Calculated properties

rev-vdW-DF2 predicts that CH2CHCH adsorbed on (110)-oriented, Al/Rh-terminated RhAl after prior adsorption of 4.0 Al(CH3) per nm² (supercell area of 1.01 nm²) (remark: this method missed its lab check on clean surfaces) has a formation energy (against CH4(g) and H2(g)) of 3.34 eV and a change in adsorption energy from the clean surface (positive if weaker) of 0.12 eV. DFT (r2SCAN) predicts that a vacant Ge site near the boundary between Al2O3 and a Ge(001) substrate (interface 1, Al2O3 against the upper (001) face of Ge, 3.3 Å into the Ge, site bonded to 4 Ge, Fermi level set to the Ge valence-band maximum, relative to Ge) (remark: one site in one model; the defect moves or rebonds away from this site; its rebonding leaves an atom further out short of a bond; a charge may be bound only by the small cell; not checked against measurements) has a formation energy (charge -1) of 1.90 eV. DFT (r2SCAN) gives H interstitial near the Ge(001) interface with GeO2 (5.0 Å into the amorphous GeO2 from interface 1, bonded to 1 O at charge +1, bonded to 1 O at charge -1, Fermi level at the VBM of Ge, against H2 molecules) (remark: one site in one model; its depth differs with its charge; not checked against measurements) a formation energy (charge +1) of 0.21 eV. RPBE//rev-vdW-DF2 predicts that CH3CH2CH2CH/Ir(100) (remark: the same calculation in rev-vdW-DF2 missed its lab check) has a formation energy (against CH4(g) and H2(g)) of 3.15 eV. DFT (r2SCAN) gives interstitial C near the interface of nitrided SiO2 on 4H-SiC(11-20) (2.3 Å into the 4H-SiC from interface 2, bonded to 1 C + 1 N + 1 Si at charge +2, bonded to 4 Si at charge -1, Fermi level at the VBM of 4H-SiC, against graphite) (remark: one site in one model; its depth differs with its charge; not checked against measurements) a formation energy (charge +2) of 4.07 eV. RPBE//rev-vdW-DF2 predicts that CHCF2/Rh(100) (remark: the same calculation in rev-vdW-DF2 missed its lab check) has a formation energy (against CH4(g), HF(g) and H2(g)) of 3.99 eV. DFT (r2SCAN) gives chlorine interstitial (Cl_i) in amorphous In-Ga oxide with In:Ga = 2:1 (where at net charge -1 it sits as a chloride ion forming a 2.28 Å Cl–Ga bond plus 2.78 Å and 2.86 Å Cl–In bonds, electron chemical potential at the CBM, referred to (1/2)Cl2) (remark: a learned potential made the glass; not checked against measurements; one site in one model) a formation energy (charge -1) of -0.34 eV. optB88-vdW//rev-vdW-DF2 predicts that adsorbed SiH3SiHSiH3 on Si-terminated CoSi2(111) carrying 9.0 pre-adsorbed Cl per nm² (supercell area of 1.12 nm²) (remark: the same calculation in rev-vdW-DF2 missed its lab check on clean surfaces; the layer rearranges into a higher form than its reference, and a lower one may exist; may include a further rebuilding of the surface) has a formation energy (against SiH4(g) and H2(g)) of 1.11 eV. RPBE//rev-vdW-DF2 predicts that SiH2CH3 adsorbed on Si-terminated MnP-type RhSi(011) (axes b < a < c) precovered with 8.8 CH3 per nm² (supercell area of 1.58 nm²) (remark: the same calculation in rev-vdW-DF2 missed its lab check on clean surfaces; the layer rearranges into a lower form than its reference; the search may have missed a lower arrangement of the layer) has a formation energy (against CH4(g), SiH4(g) and H2(g)) of 1.33 eV and a change in adsorption energy from the clean surface (positive if weaker) of 1.57 eV. HISS gives interstitial O near the orthorhombic Hf0.5Zr0.5O2(100)/amorphous SiO2 interface (0.5 Å into the amorphous SiO2 from interface 2, bonded to 1 O + 1 Zr at charge 0, bonded to 1 Hf + 1 Si + 1 Zr at charge -2, Fermi level at the VBM of orthorhombic Hf0.5Zr0.5O2, against O2 molecules) (remark: one site in one model; the defect moves or rebonds away from this site; not checked against measurements) a formation energy (charge -1) of 4.27 eV. rev-vdW-DF2 predicts that CH3O/RuAl(110) with mixed Al/Ru termination (remark: this method missed its lab check) has a formation energy (against CH4(g), H2O(g) and H2(g)) of 0.15 eV. RPBE//rev-vdW-DF2 gives Ti(CH3)Cp adsorbed on Si/Ti-terminated Ti5Si3(0001) (remark: the same calculation in rev-vdW-DF2 missed its lab check; the program warned about an electronic state) a formation energy (against Ti(s), CH4(g) and H2(g)) of 5.57 eV. rev-vdW-DF2 gives adsorbed CHCHCHCHC on Si–Ti-terminated C54-TiSi2(131) (lattice constants ordered a < b < c) (remark: this method missed its lab check) a formation energy (against CH4(g) and H2(g)) of 4.67 eV. DFT (r2SCAN) gives N on O's site near the interface of amorphous SiO2 on amorphous InGaZnO4 (0.8 Å into the amorphous InGaZnO4 from interface 1, at a site bonded to 1 Ga + 1 In + 1 Si, Fermi level at the VBM of amorphous InGaZnO4, against N2 molecules and O2 molecules) (remark: one site in one model; includes a wider rearrangement of the stack; not converged with the cell's size; not checked against measurements) a formation energy (charge +3) of 1.22 eV and a formation energy (charge +2) of 2.81 eV. DFT (r2SCAN) predicts that interstitial O near the interface of orthorhombic HfO2(100) on amorphous SiO2 (5.6 Å into the orthorhombic HfO2 from interface 2, bonded to 3 Hf + 1 O at charge 0, bonded to 3 Hf at charge -2, Fermi level at the VBM of orthorhombic HfO2, against O2 molecules) (remark: one site in one model; not checked against measurements) has a formation energy (charge 0) of 1.51 eV, a formation energy (charge -1) of 3.38 eV and a formation energy (charge -2) of 4.55 eV. optB88-vdW//rev-vdW-DF2 gives atomic H adsorbed on Al/Ir-terminated IrAl(110) precovered with 2.9 N(CH3)2 per nm² (1.02 nm² cell) (remark: the same calculation in rev-vdW-DF2 missed its lab check on clean surfaces) a formation energy (against H2(g)) of -0.67 eV and a change in adsorption energy from the clean surface (positive if weaker) of -0.10 eV. HISS gives an N vacancy near the heterointerface of Al0.5Ga0.5N grown pseudomorphically on GaN(0001) (0.9 Å into the GaN from interface 2, the N face, (000-1), of GaN against Al0.5Ga0.5N, at a site bonded to 1 Al + 3 Ga, Fermi level at the VBM of GaN, against N2 molecules) (remark: one site in one model; not checked against measurements) a formation energy (charge +3) of -0.46 eV, a formation energy (charge +2) of 0.58 eV, a formation energy (charge +1) of 1.45 eV, a formation energy (charge 0) of 5.13 eV and a formation energy (charge -1) of 8.99 eV. rev-vdW-DF2 predicts that AlH on the Al/Cu-terminated η2-CuAl(001) surface, with a the longest and b the shortest cell axis (remark: this method missed its lab check) has a formation energy (against Al(s) and H2(g)) of -0.24 eV. HISS predicts that gallium on the hafnium site near the interface of a-HfO2 on a-In3GaZn2O8 (1.4 Å into the amorphous HfO2 from interface 1, at a site bonded to 6 O, Fermi level at the VBM of amorphous In3GaZn2O8, against α-Ga and hcp Hf) (remark: one site in one model; a hybrid's energy for a metal is a doubtful reference; not checked against measurements) has a formation energy (charge 0) of 7.85 eV and a formation energy (charge -1) of 8.60 eV. r2SCAN+rVV10//rev-vdW-DF2 predicts that SiH2CH3 adsorbed on Ni-terminated δ-Ni2Si(100) (axes b < a < c) precovered with 5.7 CO per nm² (supercell area of 1.05 nm²) (remark: the same calculation in rev-vdW-DF2 missed its lab check on clean surfaces; the layer rearranges into a higher form than its reference, and a lower one may exist) has a formation energy (against CH4(g), SiH4(g) and H2(g)) of -1.12 eV and a change in adsorption energy from the clean surface (positive if weaker) of 0.93 eV. hybrid DFT (HSE06) predicts that a near-interface H interstitial at Al2SiO5 on GaN(0001) (1.8 Å into the GaN from interface 1, the Ga face, (0001), of GaN against Al2SiO5, bonded to 1 N at charge +1, bonded to 1 Ga at charge -1, Fermi level at the VBM of GaN, against H2 molecules) (remark: one site in one model; the H stays a proton, with its electrons on the stack's own atoms; not checked against measurements) has a formation energy (charge 0) of 2.08 eV. DFT (r2SCAN) predicts that a near-interface O interstitial at Al2O3 on Al0.25Ga0.75N(0001) (0.5 Å into the Al0.25Ga0.75N from interface 1, the Ga face, (0001), of Al0.25Ga0.75N against Al2O3, bonded to 1 Al + 3 Ga at charge +2, bonded to 1 Al + 2 Ga at charge -2, Fermi level at the VBM of Al0.25Ga0.75N, against O2 molecules) (remark: one site in one model; includes a wider rearrangement of the stack; the defect moves or rebonds away from this site; its depth differs with its charge; not checked against measurements) has a formation energy (charge -2) of 5.44 eV. rev-vdW-DF2 gives CH3CHOH adsorbed on Ru(0001) precovered with 5.9 CH3 per nm² (1.02 nm² cell) (remark: this method missed its lab check on clean surfaces) a formation energy (against CH4(g), H2O(g) and H2(g)) of 1.70 eV and a change in adsorption energy from the clean surface (positive if weaker) of 0.47 eV. rev-vdW-DF2 predicts that SiH3SiH2SiH2 on Ni/Si-terminated NiSi(111) with preadsorbed acac (1.9 nm⁻²) (1.54 nm² cell, acac: acetylacetonate) (remark: this method missed its lab check on clean surfaces) has a formation energy (against SiH4(g) and H2(g)) of -0.93 eV. rev-vdW-DF2 predicts that SiHCl2 adsorbed on Si-terminated NiSi2(111) precovered with 1.7 PF3 per nm² (1.15 nm² cell) (remark: this method missed its lab check on clean surfaces; an adsorbed state may be short-lived) has a formation energy (against HCl(g), SiH4(g) and H2(g)) of -2.56 eV and a change in adsorption energy from the clean surface (positive if weaker) of -0.14 eV. optB88-vdW//rev-vdW-DF2 gives NiCl adsorbed on Al/Ni-terminated NiAl(110) precovered with 7.5 CH3 per nm² (0.94 nm² cell) (remark: the same calculation in rev-vdW-DF2 missed its lab check on clean surfaces; the layer rearranges into a lower form than its reference; an adsorbed state may be short-lived) a formation energy (against Ni(s), HCl(g) and H2(g)) of -0.57 eV and a change in adsorption energy from the clean surface (positive if weaker) of 0.02 eV. HISS predicts that interstitial H near the interface of SiO2 on relaxed Si0.75Ge0.25(001) (0.2 Å into the Si0.75Ge0.25 from interface 1, bonded to 2 Si at charge +1, bonded to 1 Si at charge -1, Fermi level at the VBM of Si0.75Ge0.25, against H2 molecules) (remark: one site in one model; not checked against measurements) has a formation energy (charge +1) of 0.38 eV and a formation energy (charge 0) of 1.47 eV. rev-vdW-DF2 predicts that CH3O adsorbed on Mo(321) already carrying 7.2 Cl adatoms per square nanometre (supercell area of 1.11 nm²) (remark: this method missed its lab check on clean surfaces) has a formation energy (against CH4(g), H2O(g) and H2(g)) of -0.41 eV and a change in adsorption energy from the clean surface (positive if weaker) of 0.42 eV. optB88-vdW//rev-vdW-DF2 predicts that CH3NCCH adsorbate on Al/Cu-terminated θ-phase CuAl2(101) (remark: the same calculation in rev-vdW-DF2 missed its lab check) has a formation energy (against CH4(g), NH3(g) and H2(g)) of 3.67 eV. RPBE//rev-vdW-DF2 gives H* on Al-terminated Al3Ta(110) with I preadsorbed at a coverage of 6.5 nm⁻² (supercell area of 1.4 nm²) (remark: the same calculation in rev-vdW-DF2 missed its lab check on clean surfaces; the surface itself rearranges; the layer rearranges into a lower form than its reference) a formation energy (against H2(g)) of 0.02 eV and a change in adsorption energy from the clean surface (positive if weaker) of -0.13 eV. optB88-vdW//rev-vdW-DF2 predicts that surface-bound CH3N on aluminum-terminated Ni2Al3(10-11) (remark: the same calculation in rev-vdW-DF2 missed its lab check) has a formation energy (against CH4(g), NH3(g) and H2(g)) of -0.43 eV. HISS gives a-In-Ga-Zn-O (In:Ga:Zn = 3:2:1) containing an O_i defect (at a site where it rests at charge 0 as a peroxide ion, with O bonded to In at 2.11 Å, In at 2.34 Å, In at 2.56 Å, and O bonded to In at 2.17 Å, In at 2.26 Å, In at 2.31 Å, Fermi level at the conduction band minimum, against ½O2) (remark: a learned potential made the glass; not checked against measurements, and a related check on crystals missed; one site in one model; a lower form exists; includes a lasting rearrangement of the glass) a formation energy (charge -2) of -1.59 eV.